Simulation summary

Formula, Symmetry, System, Functional, Remark, Result
bare wurtzite ZnO(10-10), -, "ordered monolayer of the thiol C12H26S (R-SH → RS* + H*, R = dodecyl, H* on a surface anion), 2.98 molecules per nm², 1 per cell", r2SCAN+rVV10 on rev-vdW-DF2 geometries, not checked against measurements, "reaction energy per molecule (from the uncoated surface and the gas, negative if favourable) -3.01 eV"
monoclinic HfO2, P2_1/c, "C(O)–F(O), charge 0, spin 1/2, on the O site with 4 Hf at a mean 2.20 Å and the O site with 3 Hf at a mean 2.08 Å, about C1 symmetry, nucleus: F with 3 Hf at 2.10 to 2.34 Å, part of the defect, 2.63 Å from the atom with the most spin", DD-PBE0 on HSE06 geometries, this charge is never the stable one, isotropic ¹⁹F hyperfine coupling a -7.54 MHz; axial ¹⁹F hyperfine coupling b (A∥ = a + 2b) 5.09 MHz; net spin on the atom (in its Voronoi cell) 0.001 electrons
gas-phase ion-pair formation e⁻ + YH(OMe)2 → YH(OMe)⁺ + OCH3⁻ + e⁻, -, -, ωB97M-V//ωB97X-D3(BJ), not checked against measurements, thermochemical threshold energy at 0 K 9.17 eV
AlP, F-43m, "Al-site As at the (111) ISF, charge 0", PBEsol on rescaled r2SCAN geometries (VASP), not checked against measurements, "segregation energy (on the site nearest the fault plane, negative if bound) -0.147 eV"